Simulation summary

formula  space group  system  functional  remark  result
Nb2As3P  Cm  -  PET-OMAD-S (machine-learned potential)  without LO-TO splitting  top optical phonon 335 cm⁻¹
N1 W1  P6₃/mmc, #194  neutral missing nitrogen atom, 32-atom cell  PBEsol  -  mean outward shift of the defect site's first shell of neighbours -0.030 Å; largest shift of a host atom 0.043 Å